Computed values

[GGA-PBEsol] In-substituted GaN in the layered hexagonal phase, kept flat, with In at 16.7% cation-site occupancy, εxx = εyy = +3% referred to the wurtzite phase's (0001) plane, one SQS realization, Ga40In8N48 (remark: not checked against measurements): total energy relative to the wurtzite-structure film = 395.8 meV per formula unit